formula; system; method; remark; result
the gas-phase reaction HCHO → CO + H2; -; r2SCAN+rVV10//PBE0-D3(BJ); the same calculation in ωB97M-V missed its lab check on main-group barriers; single-step activation enthalpy at 298 K 322.7 kJ mol⁻¹
ligand-exchange pathway from Ga(CH3)3 + BCl3 to Ga(CH3)2Cl + BCl2CH3 in the gas phase; -; ωB97M-V//ωB97X-D3(BJ); not checked against measurements; 298 K activation enthalpy for the singlet channel measured from the separated-reactant asymptote 18.9 kJ mol⁻¹
the gas-phase reaction SiCl(CH3)3 + cyclo[OSiH2OSiH2OSiH2OSiH2] → Si(CH3)3(OSiH2OSiH2OSiH2OSiH2Cl); "second reactant: a molecular model of a siloxane ring of four Si; surface modeled: silica"; ωB97M-V//ωB97X-D3(BJ); not checked against measurements; 298 K activation enthalpy for the singlet channel measured from the separated-reactant asymptote 127.9 kJ mol⁻¹
gas-phase reaction SiH3(NEt2) + H2O → SiH3(OH) + HNEt2; -; PBE0-D3(BJ); "not checked against measurements; the barrier from the reactants' complex may be much higher"; "ΔH^‡ at 298 K for one step, referenced to isolated reactants 55.4 kJ mol⁻¹; activation entropy at 298 K and 1 bar for a single step, relative to separated reactants -169 J/(mol K)"
gas-phase reaction SbH2(OiPr) → SbH + iPrOH; -; ωB97M-V//PBE0-D3(BJ); "not checked against measurements; the products need a change of spin"; "single-step enthalpy barrier at 298 K 192.9 kJ mol⁻¹; GTS − G_reactants at 298 K and 1 bar, single step 194 kJ mol⁻¹; GTS − G_reactants at 500 K and 1 bar, single step 194 kJ mol⁻¹; GTS − G_reactants at 700 K and 1 bar, single step 194 kJ mol⁻¹"
gas-phase reaction HfCp2Cl2 + SiH(OSiH3)3 → Hf(Si(OSiH3)3)CpCl2 + CpH; "second reactant: a molecular model of a hydride; surface modeled: silica"; ωB97M-V//ωB97X-D3(BJ); not checked against measurements; 298 K activation enthalpy for the singlet channel measured from the separated-reactant asymptote 236.1 kJ mol⁻¹
gas-phase oxidative addition MoCp2 + SiH2Cl2 → Mo(SiH2Cl)Cp2Cl; -; PW6B95-D3(BJ)//ωB97X-D3(BJ); the same calculation in ωB97M-V missed its lab check on activation energies; enthalpic barrier at 298 K from infinitely separated reactants along the triplet reaction path -18.7 kJ mol⁻¹
the gas-phase protolysis TaI5 + CH3OH → Ta(CH3O)I4 + HI; -; r2SCAN-D4//ωB97X-D3(BJ); the same calculation in ωB97M-V missed its lab check on activation energies; 298 K activation enthalpy for the singlet channel measured from the separated-reactant asymptote -13.5 kJ mol⁻¹
gas-phase reaction Si(CH3)3(N(CH3)2) + SiH(OSiH3)3 → Si(CH3)3(Si(OSiH3)3) + HN(CH3)2; "second reactant: a molecular model of a hydride; surface modeled: silica"; r2SCAN-D4//ωB97X-D3(BJ); not checked against measurements; 298 K activation enthalpy for the singlet channel measured from the separated-reactant asymptote 181.1 kJ mol⁻¹
gas-phase reaction HMe-amd → CH3NC(CH3)NCH2 + H2; HMe-amd: N,N'-dimethylacetamidine; RPBE//PBE0-D3(BJ); the same calculation in ωB97M-V missed its lab check on main-group barriers; single-step activation enthalpy at 298 K 279.4 kJ mol⁻¹
gas-phase reaction Ru(C2H5)Cp(CO) + Si(NH2)4 → RuH(NHSi(NH2)3)(C2H5)Cp(CO); "second reactant: a molecular model of an amino group; surface modeled: silicon nitride"; r2SCAN-D4//ωB97X-D3(BJ); not checked against measurements; 298 K activation enthalpy for the singlet channel measured from the separated-reactant asymptote 65.4 kJ mol⁻¹
gas-phase reaction MoOF4 + SiH(OSiH3)3 → Mo(Si(OSiH3)3)(OH)F4; "second reactant: a molecular model of a hydride; surface modeled: silica"; r2SCAN-D4//ωB97X-D3(BJ); not checked against measurements; 298 K activation enthalpy for the singlet channel measured from the separated-reactant asymptote 201.0 kJ mol⁻¹